Relaxed structures from a DFT study of As on Al's site in Ga3AlP4 (P-43m)

They can include metastable forms and reference structures, such as a clean host or a free molecule. Learned potentials proposed many of the starting structures, and made any amorphous part.

A periodic cell (Al5AsGa18P24, charge +2), relaxed in r2SCAN:
48
Lattice="-5.4595 -5.4595 5.4595 -5.4595 5.4595 5.4595 -5.4595 0 -10.9189" pbc="T T T"
Ga -8.204 0.07 -8.169
P -6.834 1.387 -6.799
Ga -8.169 -2.714 -5.509
Al -5.47 -0.001 -5.432
Ga -8.177 2.735 -5.393
P -9.552 -4.094 -4.099
P -6.844 -1.382 -4.089
P -9.55 1.352 -4.092
P -4.089 1.365 -4.077
Ga -10.962 -2.713 -2.711
Ga -2.754 -0.05 -2.745
Ga -8.181 -0.006 -2.719
Ga -10.854 2.738 -2.727
Ga -5.457 2.716 -2.717
P -6.833 -4.094 -1.386
P -15.009 -1.35 -1.366
P -9.541 -1.389 -1.38
P -4.125 -1.355 -1.365
P -12.262 1.386 -1.389
P -6.829 1.362 -1.359
P -9.558 4.109 -1.345
Ga -8.19 -2.751 -0.002
Al -10.896 -0.001 -0.022
Al -5.483 -0.002 0.019
Ga -8.189 2.722 -0.001
P -6.823 4.11 1.345
P -12.253 -1.356 1.363
P -6.839 -1.389 1.379
P -1.369 -1.347 1.361
P -9.551 1.364 1.357
P -4.117 1.385 1.384
Ga -5.419 -2.714 2.709
Ga -13.627 -0.053 2.744
Ga -8.199 -0.005 2.717
Ga -10.923 2.717 2.715
Ga -5.524 2.737 2.723
P -6.829 -4.093 4.099
P -9.539 -1.379 4.086
P -4.087 -1.354 4.083
P -6.831 1.353 4.09
Al -10.912 0.001 5.43
Ga -8.204 2.735 5.391
As -5.461 -5.454 5.46
Ga -8.214 -2.712 5.506
Al -5.461 0.011 5.458
P -6.834 -1.355 6.833
P -9.546 1.387 6.797
Ga -8.176 0.068 8.167

A periodic cell (Al5AsGa18P24), relaxed in r2SCAN with forces of up to 0.15 eV/Å left:
48
Lattice="-5.4595 -5.4595 5.4595 -5.4595 5.4595 5.4595 -5.4595 0 -10.9189" pbc="T T T"
P -9.487 3.991 -6.89
P -6.809 1.344 -6.832
Ga -8.17 -2.708 -5.463
Al -5.45 -0.001 -5.464
Ga -8.159 2.701 -5.448
P -6.815 -1.349 -4.092
P -9.553 1.361 -4.097
P -9.476 -4.009 -4.002
Ga -2.755 0 -2.752
Ga -10.928 -2.705 -2.705
Ga -5.464 -2.727 -2.731
Ga -13.639 0.005 -2.73
Ga -8.19 0.002 -2.731
Ga -10.9 2.714 -2.71
P -4.097 -1.366 -1.373
P -9.558 -1.338 -1.356
P -12.282 1.361 -1.353
P -6.825 1.367 -1.373
P -9.546 4.093 -1.359
P -6.82 -4.075 -1.346
Ga -8.195 -2.71 0
Al -10.919 0.008 0.018
Al -5.464 -0.003 -0.02
Ga -8.187 2.722 0.002
P -9.565 -4.078 1.346
P -4.101 1.353 1.343
P -12.285 -1.361 1.37
P -6.827 -1.346 1.359
P -9.555 1.371 1.373
P -6.831 4.098 1.362
Ga -10.92 -2.725 2.73
Ga -5.459 -2.712 2.711
Ga -8.192 0.002 2.731
Ga -2.737 0.011 2.723
Ga -5.475 2.708 2.702
Ga -13.629 0 2.754
P -6.922 -4.008 4.017
P -4.093 -1.362 4.09
P -9.573 -1.34 4.091
P -6.826 1.362 4.093
Ga -8.212 2.71 5.443
As -5.452 -5.451 5.45
Ga -8.223 -2.7 5.464
Al -10.932 0.009 5.466
Al -5.457 0.003 5.455
P -6.822 -1.361 6.819
P -9.564 1.353 6.831
P -6.869 4.022 6.868

A periodic cell (Al5AsGa18P24, charge -2), relaxed in r2SCAN:
48
Lattice="-5.4595 -5.4595 5.4595 -5.4595 5.4595 5.4595 -5.4595 0 -10.9189" pbc="T T T"
P -6.793 1.349 -6.854
Ga -8.17 -2.642 -5.478
Al -5.426 0.026 -5.476
Ga -8.191 2.705 -5.482
As -10.461 5.014 -5.021
P -6.794 -1.303 -4.11
P -9.572 1.366 -4.101
P -9.434 -3.842 -3.965
Ga -5.478 -2.704 -2.73
Ga -10.94 -2.642 -2.708
Ga -8.207 0.005 -2.745
Ga -2.681 0.083 -2.698
Ga -10.951 2.707 -2.716
P -6.825 -4.079 -1.359
P -4.095 -1.344 -1.397
P -6.832 1.371 -1.377
P -9.573 4.1 -1.381
P -9.572 -1.298 -1.332
P -12.322 1.345 -1.334
Ga -8.191 -2.698 -0.015
Al -10.949 0.02 0.036
Al -5.458 0.001 -0.03
Ga -8.214 2.739 -0.017
P -6.833 -1.331 1.344
P -4.094 1.367 1.299
P -6.858 4.107 1.344
P -9.539 -4.066 1.356
P -12.316 -1.36 1.359
P -9.577 1.385 1.372
Ga -5.499 2.69 2.641
Ga -10.931 -2.714 2.711
Ga -13.694 0.027 2.695
Ga -8.213 0.002 2.712
Ga -2.737 0.023 2.689
Ga -5.53 -2.733 2.75
P -4.036 3.932 3.95
P -9.582 -1.339 4.081
P -4.101 -1.331 4.067
P -6.846 1.364 4.07
P -6.761 -4.117 4.151
Ga -8.168 -2.738 5.377
Ga -8.257 2.696 5.424
Al -10.943 0.011 5.46
Al -5.469 0.004 5.451
P -6.854 -1.336 6.812
P -9.61 1.369 6.823
P -6.941 3.953 6.879
Ga -8.231 0.013 8.174

A periodic cell (Al5AsGa18P24, charge -1, atomic moments summing to 0.5 μB), relaxed in r2SCAN:
48
Lattice="-5.4595 -5.4595 5.4595 -5.4595 5.4595 5.4595 -5.4595 0 -10.9189" pbc="T T T"
P -6.808 1.351 -6.857
Ga -8.194 -2.66 -5.488
Al -5.444 0.015 -5.478
Ga -8.186 2.712 -5.49
As -10.367 4.915 -4.924
P -6.815 -1.328 -4.11
P -9.573 1.373 -4.107
P -9.479 -3.91 -3.995
Ga -10.959 -2.65 -2.717
Ga -5.47 -2.703 -2.733
Ga -8.208 0.011 -2.747
Ga -2.681 0.098 -2.695
Ga -10.959 2.703 -2.712
P -4.095 -1.326 -1.405
P -6.836 1.382 -1.388
P -9.569 4.1 -1.384
P -6.817 -4.06 -1.343
P -9.569 -1.32 -1.347
P -12.322 1.346 -1.335
Ga -8.201 -2.7 0.004
Al -10.94 0.013 0.028
Al -5.467 0.01 -0.033
Ga -8.207 2.743 -0.018
P -6.828 -1.331 1.346
P -4.101 1.384 1.299
P -6.866 4.123 1.348
P -9.556 -4.08 1.353
P -12.313 -1.356 1.363
P -9.57 1.388 1.365
Ga -5.511 2.709 2.645
Ga -10.923 -2.712 2.711
Ga -13.649 0.047 2.739
Ga -8.211 0.002 2.714
Ga -2.764 0.039 2.696
Ga -5.547 -2.749 2.757
P -4.051 3.983 3.951
P -9.576 -1.342 4.088
P -4.119 -1.342 4.058
P -6.841 1.369 4.07
P -6.741 -4.149 4.166
Ga -8.154 -2.753 5.362
Al -5.471 0.005 5.447
Ga -8.25 2.719 5.405
Al -10.932 0.012 5.463
P -6.861 -1.344 6.794
P -9.596 1.392 6.818
P -6.938 3.999 6.867
Ga -8.216 0.033 8.152

A periodic cell (Al5AsGa18P24, charge +1, atomic moments summing to 0.5 μB), relaxed in r2SCAN:
48
Lattice="-5.4595 -5.4595 5.4595 -5.4595 5.4595 5.4595 -5.4595 0 -10.9189" pbc="T T T"
P -6.822 1.368 -6.817
Ga -8.168 -2.709 -5.485
Al -5.458 0.001 -5.451
Ga -8.171 2.722 -5.424
P -9.51 -4.049 -4.052
P -6.827 -1.362 -4.092
P -9.55 1.358 -4.095
Ga -10.942 -2.709 -2.71
Ga -8.185 -0.001 -2.726
Ga -2.754 -0.025 -2.748
Ga -10.879 2.724 -2.717
Ga -5.457 2.725 -2.724
P -6.826 -4.086 -1.366
P -9.549 -1.364 -1.368
P -4.111 -1.361 -1.369
P -12.272 1.372 -1.369
P -6.827 1.366 -1.367
P -9.552 4.102 -1.355
Ga -8.19 -2.73 -0.002
Al -10.908 0.002 0
Al -5.473 0 -0.001
Ga -8.19 2.723 -0.001
P -9.555 -4.086 1.364
P -12.27 -1.361 1.367
P -6.832 -1.366 1.368
P -9.553 1.367 1.365
P -4.108 1.37 1.364
P -6.828 4.103 1.353
Ga -5.439 -2.711 2.71
Ga -13.628 -0.024 2.746
Ga -8.195 -0.001 2.724
Ga -2.743 0.039 2.74
Ga -10.923 2.725 2.721
Ga -5.499 2.723 2.713
P -6.873 -4.051 4.054
P -9.554 -1.361 4.089
P -4.092 -1.358 4.09
P -6.829 1.358 4.092
P -4.058 4.053 4.057
Al -10.922 0.003 5.448
Ga -8.209 2.722 5.419
As -5.462 -5.457 5.459
Ga -8.215 -2.708 5.484
Al -5.46 0.008 5.458
P -6.827 -1.359 6.825
P -9.557 1.369 6.814
P -6.861 4.056 6.857
Ga -8.177 0.037 8.177

A periodic cell (Al5AsGa18P24, charge -1, atomic moments summing to 0.4 μB), relaxed in r2SCAN with forces of up to 0.23 eV/Å left:
48
Lattice="-5.4595 -5.4595 5.4595 -5.4595 5.4595 5.4595 -5.4595 0 -10.9189" pbc="T T T"
Ga -8.183 -0.032 -8.188
P -9.558 -1.376 -6.805
P -6.803 1.332 -6.836
P -9.553 4.028 -6.796
Ga -8.144 -2.711 -5.456
Al -5.435 -0.004 -5.468
Ga -8.178 2.689 -5.475
Al -10.921 -0.007 -5.438
P -12.293 -1.372 -4.079
P -6.784 -1.347 -4.081
P -9.539 1.344 -4.085
P -9.445 -3.995 -4.001
P -12.346 3.924 -3.985
Ga -2.734 -0.008 -2.752
Ga -10.917 -2.722 -2.706
Ga -13.672 -0.037 -2.682
Ga -8.176 -0.011 -2.723
Ga -10.909 2.651 -2.684
P -4.068 -1.375 -1.354
P -6.809 1.359 -1.37
P -9.543 4.073 -1.359
P -6.815 -4.086 -1.347
P -9.549 -1.346 -1.343
P -12.284 1.32 -1.321
Ga -8.182 -2.713 0.003
Al -10.916 -0.021 0.041
Al -5.442 0.002 -0.02
Ga -8.178 2.717 0.004
P -9.553 -4.091 1.347
P -6.814 -1.33 1.338
P -12.286 -1.393 1.371
P -4.076 1.345 1.356
P -9.547 1.358 1.375
P -6.816 4.069 1.377
Ga -10.912 -2.732 2.731
Ga -5.446 -2.696 2.689
Ga -13.622 -0.019 2.747
Ga -8.185 -0.009 2.734
Ga -10.9 2.732 2.74
Ga -5.43 2.7 2.743
P -6.931 -3.943 3.957
P -9.582 -1.338 4.097
P -6.818 1.344 4.1
Ga -8.214 -2.705 5.46
Al -10.941 -0.003 5.476
Ga -8.2 2.665 5.48
As -5.599 -5.251 5.584
P -9.572 1.323 6.849

A periodic cell (Al5AsGa18P24, charge -1, atomic moments summing to 0.4 μB), relaxed in r2SCAN with forces of up to 0.18 eV/Å left:
48
Lattice="-5.4595 -5.4595 5.4595 -5.4595 5.4595 5.4595 -5.4595 0 -10.9189" pbc="T T T"
P -6.792 1.348 -6.847
Ga -8.17 -2.682 -5.45
Al -5.438 0.011 -5.474
Ga -8.153 2.694 -5.456
As -10.918 5.307 -5.457
P -6.791 -1.337 -4.096
P -9.548 1.36 -4.089
P -9.486 -3.973 -4.025
Ga -10.907 -2.683 -2.713
Ga -5.453 -2.728 -2.726
Ga -13.651 -0.003 -2.725
Ga -8.186 -0.006 -2.732
Ga -2.729 0.034 -2.732
Ga -10.91 2.699 -2.693
Ga -5.467 2.732 -2.735
P -6.823 -4.073 -1.353
P -4.083 -1.358 -1.372
P -6.825 1.372 -1.373
P -9.546 4.097 -1.373
P -9.559 -1.327 -1.34
P -12.297 1.355 -1.334
Ga -8.19 -2.713 -0.002
Al -10.931 0.012 0.026
Al -5.45 0.01 -0.026
Ga -8.191 2.724 -0.002
P -6.821 -1.331 1.34
P -4.082 1.353 1.329
P -9.557 -4.073 1.351
P -12.299 -1.358 1.37
P -9.556 1.372 1.373
P -6.835 4.097 1.369
Ga -5.472 -2.686 2.713
Ga -13.652 0.035 2.729
Ga -8.194 -0.005 2.729
Ga -2.73 -0.002 2.722
Ga -5.47 2.698 2.687
P -6.893 -3.98 4.028
P -4.021 3.961 4.015
P -9.587 -1.337 4.094
P -4.096 -1.345 4.095
P -6.832 1.361 4.086
Ga -8.21 -2.685 5.447
Ga -8.23 2.693 5.449
Al -10.942 0.011 5.472
Al -5.461 0.006 5.459
P -6.826 -1.348 6.822
P -9.587 1.348 6.842
P -6.905 3.961 6.9

A periodic cell (Al11AsGa36P48, charge +2), relaxed in r2SCAN:
96
Lattice="5.4595 10.9189 5.4595 5.4595 5.4595 -10.9189 -5.4595 10.9189 -5.4595" pbc="T T T"
Ga 0.063 13.637 -13.626
P 1.37 15.02 -12.262
Ga 2.709 8.216 -10.865
Al 0.002 10.928 -10.911
Ga 2.743 13.643 -10.904
Ga -2.716 13.666 -10.927
Al 0.006 16.384 -10.895
Ga 2.729 19.107 -10.912
P 4.094 9.576 -9.553
P 1.364 12.291 -9.551
P -1.366 15.018 -9.551
P 1.368 17.752 -9.551
P 4.09 20.477 -9.552
P 4.09 15.025 -9.548
Ga 2.71 5.528 -8.165
Ga -0.007 8.207 -8.176
Ga 5.408 8.216 -8.166
Ga 2.724 10.936 -8.177
Ga -2.707 10.986 -8.209
Ga 5.446 13.644 -8.198
Ga 0.013 13.667 -8.19
Ga 2.726 16.387 -8.182
Ga 5.452 19.109 -8.187
Ga 2.73 21.842 -8.194
P 4.101 6.831 -6.803
P 6.831 9.546 -6.834
P 1.368 9.559 -6.826
P -1.343 12.29 -6.819
P 4.098 12.291 -6.82
P 1.368 15.024 -6.815
P 6.805 15.023 -6.828
P 4.091 17.755 -6.821
P 1.368 20.481 -6.829
P 6.829 20.469 -6.826
P 4.098 23.219 -6.842
Al 0.008 5.469 -5.457
As -5.456 10.923 -5.456
Al 0.024 10.924 -5.453
Al 5.464 10.923 -5.465
Ga 8.172 13.639 -5.518
Ga -2.705 13.676 -5.512
Ga 2.731 13.652 -5.456
Al -0.006 16.382 -5.455
Al 5.437 16.383 -5.458
Ga 2.719 19.112 -5.462
Ga -2.706 8.176 -5.396
Ga 2.729 8.208 -5.446
P 1.368 6.832 -4.096
P -1.344 9.561 -4.089
P 4.105 9.565 -4.091
P -4.093 12.29 -4.094
P 1.368 12.293 -4.091
P 6.842 12.304 -4.103
P -1.374 15.006 -4.088
P 4.09 15.021 -4.091
P 9.557 15.024 -4.093
P 1.356 17.763 -4.077
P 6.802 17.753 -4.098
P 4.074 20.479 -4.086
Ga 0.053 2.757 -2.75
Ga -2.716 5.46 -2.716
Ga 2.742 5.477 -2.735
Ga 0.015 8.183 -2.717
Ga 5.462 8.193 -2.728
Ga -2.703 10.87 -2.703
Ga 2.737 10.927 -2.732
Ga 0.006 13.648 -2.73
Ga 5.457 13.652 -2.739
Ga 2.724 16.383 -2.729
Ga -0.058 19.099 -2.746
P 1.366 4.117 -1.366
P -1.361 6.83 -1.361
P 4.099 6.831 -1.362
P 1.37 9.566 -1.37
P -1.37 12.293 -1.37
P 4.098 12.295 -1.367
P 1.367 15.018 -1.369
P 6.833 15.02 -1.385
P -1.364 17.729 -1.364
P 4.079 17.76 -1.363
P 1.368 20.482 -1.362
Al 0.004 5.477 0.004
Ga 2.721 8.185 -0.014
Al 0.001 10.91 0.001
Al 5.461 10.924 -0.021
Ga 2.732 13.65 -0.007
Al 0 16.359 0
P 4.092 9.563 1.345
P 6.822 12.295 1.342
P 1.367 6.834 1.366
P 1.371 12.296 1.371
P 4.093 15.009 1.369
P 1.364 17.729 1.364
Ga 2.719 5.457 2.719
Ga 2.705 10.87 2.705
P 4.093 12.29 4.094

A periodic cell (Al11AsGa36P48), relaxed in r2SCAN:
96
Lattice="5.4595 10.9189 5.4595 5.4595 5.4595 -10.9189 -5.4595 10.9189 -5.4595" pbc="T T T"
P 1.42 17.847 -14.954
Ga 2.732 16.379 -13.645
P 1.359 15.018 -12.286
Ga 2.725 8.2 -10.901
Ga 2.73 13.65 -10.922
Al -0.002 16.381 -10.917
Ga 2.729 19.107 -10.915
As 5.475 27.256 -10.901
P 1.362 12.287 -9.564
P -1.367 15.018 -9.558
P 4.093 15.015 -9.555
P 1.362 17.745 -9.555
P 4.096 20.474 -9.553
P 4.093 9.568 -9.549
Ga -0.003 8.191 -8.189
Ga 5.447 8.219 -8.161
Ga -2.686 10.929 -8.233
Ga 2.725 10.928 -8.187
Ga 8.193 10.925 -8.184
Ga 0.003 13.65 -8.197
Ga 5.459 13.647 -8.19
Ga 2.732 16.38 -8.191
Ga 5.462 19.104 -8.188
Ga 2.728 21.833 -8.185
Ga 5.448 24.549 -8.163
Ga 2.683 5.47 -8.141
P 9.514 17.8 -6.862
P 4.088 6.83 -6.816
P 1.361 9.56 -6.825
P 6.825 9.572 -6.807
P -1.359 12.29 -6.828
P 4.097 12.284 -6.822
P 1.37 15.009 -6.836
P 6.823 15.011 -6.821
P 4.099 17.741 -6.825
P 1.364 20.47 -6.823
P 6.831 20.473 -6.831
P 4.091 23.185 -6.805
Ga 2.728 2.731 -5.461
Ga 2.721 8.192 -5.454
Al -0.001 10.921 -5.46
Ga 2.731 13.647 -5.461
Ga -2.71 13.677 -5.47
Al 0.011 16.369 -5.475
Al 5.458 16.375 -5.457
Ga 2.735 19.106 -5.461
Al 5.472 21.829 -5.468
Al -0.009 5.451 -5.444
Al 5.446 10.914 -5.446
Ga 8.161 13.627 -5.448
P 1.356 6.829 -4.096
P -1.37 9.558 -4.1
P 4.084 9.551 -4.089
P 1.362 12.286 -4.097
P 6.804 12.268 -4.086
P -1.352 15.03 -4.094
P 4.096 15.011 -4.097
P 1.371 17.724 -4.119
P 6.817 17.745 -4.093
P 4.117 20.471 -4.119
P 9.424 14.937 -3.975
Ga 0.01 19.083 -2.762
Ga 0.015 2.738 -2.735
Ga -2.731 5.461 -2.731
Ga 2.73 5.467 -2.735
Ga -0.004 8.191 -2.728
Ga 5.458 8.188 -2.727
Ga 2.727 10.922 -2.728
Ga 0.001 13.648 -2.73
Ga 5.456 13.647 -2.724
Ga 2.732 16.373 -2.732
P 1.484 20.389 -1.501
P 1.366 4.107 -1.369
P -1.365 6.825 -1.365
P 4.096 6.824 -1.365
P 1.364 9.556 -1.368
P -1.36 12.283 -1.36
P 4.093 12.283 -1.361
P 1.364 15.015 -1.364
P 4.114 17.725 -1.368
P -1.358 17.754 -1.359
P 6.797 15.011 -1.34
Al 0.001 5.463 0.002
Ga 2.728 8.186 -0.002
Al 0.001 10.914 0.001
Al 5.46 10.915 -0.001
Ga 2.73 13.646 0.003
Al 0.001 16.378 0.002
Ga 2.754 19.09 -0.012
P 1.365 6.825 1.364
P 4.096 9.551 1.36
P 1.362 12.279 1.361
P 6.825 12.284 1.357
P 4.088 15.013 1.372
P 1.359 17.756 1.36
Ga 2.727 10.905 2.728

A periodic cell (Al11AsGa36P48, charge -2), relaxed in r2SCAN:
96
Lattice="5.4595 10.9189 5.4595 5.4595 5.4595 -10.9189 -5.4595 10.9189 -5.4595" pbc="T T T"
P 1.502 17.954 -14.872
Ga 2.701 16.372 -13.675
P 1.358 15.009 -12.277
Al 0.012 10.89 -10.902
Ga 2.726 13.654 -10.92
Al -0.001 16.369 -10.923
Ga 2.742 19.106 -10.923
P 4.077 9.558 -9.57
P 1.365 12.285 -9.553
P -1.371 15.014 -9.557
P 4.099 15.012 -9.553
P 1.362 17.743 -9.561
P 4.098 20.476 -9.551
P 6.824 23.198 -9.552
Ga 5.458 8.249 -8.171
Ga 2.73 10.914 -8.2
Ga -0.012 13.635 -8.193
Ga 5.467 13.654 -8.179
Ga 2.735 16.381 -8.193
Ga 0.002 19.106 -8.186
Ga 5.475 19.108 -8.192
Ga 2.737 21.835 -8.174
Ga 5.452 24.538 -8.167
P 4.099 6.826 -6.836
P 1.361 9.554 -6.832
P 6.824 9.589 -6.787
P -1.379 12.281 -6.821
P 4.096 12.28 -6.82
P 1.37 15.001 -6.843
P 6.837 15.028 -6.835
P 4.106 17.74 -6.824
P 1.365 20.469 -6.819
P 6.823 20.48 -6.824
P 4.101 23.158 -6.773
Ga 2.725 8.179 -5.469
Al -0.005 10.909 -5.461
Ga 2.732 13.646 -5.458
Ga 8.155 13.629 -5.46
Ga -2.717 13.704 -5.461
Al 0.028 16.375 -5.475
Al 5.474 16.371 -5.456
Ga 2.744 19.107 -5.455
Ga 8.229 19.068 -5.537
Ga 2.728 24.544 -5.451
Al 0.016 5.432 -5.45
Al 5.448 10.92 -5.43
As -4.985 10.446 -4.986
P 1.366 6.825 -4.095
P 4.079 9.544 -4.09
P -1.36 9.551 -4.101
P 1.357 12.284 -4.098
P 6.805 12.267 -4.077
P -1.33 15.046 -4.097
P 4.101 15.009 -4.096
P 1.385 17.72 -4.122
P 6.832 17.756 -4.117
P 4.114 20.461 -4.09
P 9.43 14.869 -3.974
Ga 0.002 19.081 -2.775
Ga 2.722 21.832 -2.757
Ga 2.718 5.454 -2.729
Ga -0.003 8.195 -2.735
Ga 2.726 10.922 -2.725
Ga -0.006 13.647 -2.717
Ga 5.467 13.65 -2.717
Ga -2.724 16.38 -2.725
Ga 2.747 16.376 -2.723
Ga 8.167 16.376 -2.737
Ga 5.465 19.082 -2.732
P 1.483 20.323 -1.503
P 1.348 4.098 -1.383
P -1.368 6.824 -1.369
P 4.099 6.82 -1.366
P 1.365 9.555 -1.362
P 4.097 12.282 -1.357
P 1.369 15.017 -1.363
P -1.362 17.747 -1.365
P 4.141 17.702 -1.355
P -1.348 12.268 -1.346
P 6.832 15.005 -1.347
Al -0.001 5.455 -0.001
Ga 2.738 8.194 0.005
Al 0.014 10.925 0.014
Al 5.462 10.911 0.013
Ga 2.728 13.649 0.013
Al 0.006 16.379 0.006
Ga 2.742 19.086 -0.005
P 1.363 6.828 1.362
P 4.084 9.565 1.374
P 1.376 12.272 1.373
P 6.804 12.296 1.37
P 4.095 15.022 1.36
Ga 2.721 16.366 2.72
Ga 2.796 10.998 2.794
Ga 5.383 13.61 2.765
P 4.179 12.24 4.174

A periodic cell (Al11AsGa36P48, charge -1, atomic moments summing to 0.5 μB), relaxed in r2SCAN:
96
Lattice="5.4595 10.9189 5.4595 5.4595 5.4595 -10.9189 -5.4595 10.9189 -5.4595" pbc="T T T"
As 0.52 15.832 -15.847
P 1.455 17.885 -14.908
Ga 2.747 16.399 -13.621
P 4.089 12.278 -12.282
P 1.355 15.014 -12.284
P 4.09 23.199 -12.278
P 4.128 17.744 -12.242
Al 0.018 10.882 -10.902
Al 5.455 10.91 -10.913
Ga 2.724 13.649 -10.922
Al -0.005 16.37 -10.916
Al 5.48 16.37 -10.889
Ga 2.735 19.108 -10.909
Al 5.459 21.832 -10.91
P 4.073 9.553 -9.564
P 1.365 12.281 -9.553
P 6.817 12.282 -9.552
P -1.372 15.01 -9.553
P 1.36 17.741 -9.555
P 6.816 23.202 -9.553
P 4.09 15.007 -9.55
P 6.839 17.727 -9.532
P 4.095 20.471 -9.542
Ga 5.437 8.233 -8.167
Ga 2.727 10.913 -8.19
Ga 8.186 10.917 -8.183
Ga -0.007 13.638 -8.191
Ga 5.461 13.648 -8.18
Ga 2.731 16.377 -8.187
Ga -0.005 19.097 -8.181
Ga 5.472 19.101 -8.184
Ga 2.729 21.825 -8.171
Ga 8.176 21.827 -8.191
Ga 5.433 24.529 -8.152
Ga 8.253 16.432 -8.118
P 4.089 6.822 -6.823
P 1.358 9.552 -6.822
P 6.822 9.569 -6.797
P -1.374 12.281 -6.821
P 4.096 12.274 -6.818
P 1.368 14.999 -6.834
P 6.826 15.019 -6.83
P 4.101 17.735 -6.821
P 1.359 20.459 -6.816
P 6.832 20.463 -6.817
P 4.091 23.155 -6.773
P 9.659 17.645 -6.71
Ga 2.719 8.179 -5.457
Al -0.008 10.911 -5.455
Ga 2.729 13.638 -5.457
Ga 8.143 13.621 -5.465
Ga -2.722 13.689 -5.469
Al 0.013 16.363 -5.467
Al 5.461 16.363 -5.451
Ga 8.238 19.048 -5.517
Ga 2.735 19.097 -5.455
Al 0.004 5.425 -5.431
Al 5.444 10.906 -5.435
Ga 2.722 24.545 -5.443
P 1.358 6.821 -4.086
P 4.077 9.539 -4.083
P -1.373 9.556 -4.094
P 1.356 12.282 -4.092
P 6.804 12.258 -4.077
P -1.348 15.027 -4.088
P 4.092 15 -4.09
P 1.372 17.716 -4.109
P 6.821 17.748 -4.111
P 4.111 20.453 -4.093
P 9.41 14.904 -3.979
Ga -0.016 19.077 -2.768
Ga 2.738 21.848 -2.771
Ga 2.72 5.451 -2.724
Ga -0.01 8.19 -2.727
Ga 2.724 10.917 -2.722
Ga 0.002 13.648 -2.716
Ga 5.455 13.638 -2.715
Ga 2.738 16.367 -2.722
Ga 8.136 16.39 -2.708
Ga 5.465 19.086 -2.726
P 1.468 20.36 -1.503
P 1.345 4.093 -1.375
P 4.092 6.814 -1.356
P 1.362 9.548 -1.36
P 4.088 12.276 -1.351
P 1.368 15.012 -1.356
P 4.133 17.697 -1.358
P 6.814 14.994 -1.337
Ga 2.73 8.188 0.009
Al 5.456 10.904 0.011
Ga 2.727 13.644 0.022
Ga 2.755 19.073 -0.014
P 4.08 9.558 1.375
P 6.796 12.289 1.371
P 4.092 15.005 1.385
Ga 5.391 13.589 2.79

A periodic cell (Al11AsGa36P48, charge +1, atomic moments summing to 0.5 μB), relaxed in r2SCAN:
96
Lattice="5.4595 10.9189 5.4595 5.4595 5.4595 -10.9189 -5.4595 10.9189 -5.4595" pbc="T T T"
Ga 0.027 13.63 -13.623
P 1.365 15.017 -12.274
Ga 2.712 8.213 -10.888
Al 0.005 10.921 -10.917
Ga 2.736 13.646 -10.912
Al 0.001 16.38 -10.906
Ga 2.73 19.109 -10.916
P 4.094 9.569 -9.552
P 1.363 12.289 -9.556
P -1.369 15.016 -9.554
P 4.092 15.02 -9.552
P 1.365 17.749 -9.556
P 4.092 20.477 -9.553
Ga 2.701 5.496 -8.16
Ga -0.005 8.197 -8.184
Ga 5.43 8.215 -8.165
Ga 2.727 10.931 -8.182
Ga -2.702 10.955 -8.216
Ga 5.452 13.646 -8.193
Ga 0.007 13.658 -8.192
Ga 2.729 16.385 -8.187
Ga 5.457 19.108 -8.19
Ga 2.728 21.839 -8.19
P 4.096 6.828 -6.812
P 1.365 9.557 -6.828
P 6.828 9.56 -6.822
P -1.353 12.288 -6.823
P 4.097 12.288 -6.82
P 1.369 15.017 -6.826
P 6.814 15.018 -6.826
P 4.097 17.749 -6.823
P 1.366 20.476 -6.826
P 6.826 20.475 -6.83
P 4.093 23.202 -6.822
Ga 2.734 2.738 -5.463
Al 0.002 5.461 -5.453
Ga 2.727 8.199 -5.452
As -5.454 10.908 -5.454
Al 0.012 10.921 -5.457
Al 5.455 10.919 -5.457
Ga 8.167 13.632 -5.485
Ga -2.706 13.674 -5.488
Ga 2.73 13.651 -5.458
Al 0.003 16.378 -5.464
Al 5.448 16.38 -5.458
Ga 2.727 19.109 -5.463
Ga -2.705 8.17 -5.432
P 1.364 6.829 -4.097
P -1.355 9.557 -4.094
P 4.094 9.558 -4.091
P -4.054 12.341 -4.054
P 1.364 12.29 -4.095
P 6.822 12.287 -4.096
P -1.363 15.019 -4.091
P 4.093 15.017 -4.093
P 1.364 17.745 -4.098
P 6.812 17.75 -4.097
P 4.093 20.475 -4.101
P 9.495 14.974 -4.036
Ga -0.025 19.091 -2.752
Ga 0.03 2.754 -2.746
Ga -2.724 5.462 -2.723
Ga 2.736 5.471 -2.733
Ga 0.008 8.186 -2.722
Ga 5.461 8.191 -2.729
Ga -2.711 10.893 -2.71
Ga 2.732 10.925 -2.73
Ga 0.003 13.649 -2.729
Ga 5.456 13.649 -2.732
Ga 2.729 16.38 -2.731
P 1.367 4.109 -1.366
P -1.362 6.827 -1.362
P 4.1 6.828 -1.363
P 1.367 9.561 -1.368
P -1.363 12.288 -1.364
P 4.096 12.289 -1.363
P 1.366 15.018 -1.368
P 6.817 15.015 -1.366
P -1.362 17.741 -1.363
P 4.097 17.743 -1.366
P 1.425 20.431 -1.426
Al 0.003 5.469 0.003
Ga 2.726 8.187 -0.007
Al 0.001 10.913 0.001
Al 5.461 10.92 -0.011
Ga 2.729 13.649 -0.003
Al 0 16.369 0
P 1.365 6.831 1.364
P 4.094 9.559 1.355
P 1.364 12.288 1.364
P 6.822 12.29 1.353
P 4.089 15.015 1.367
P 1.362 17.741 1.362
Ga 2.726 5.462 2.726
Ga 2.714 10.894 2.714
P 4.059 12.333 4.059
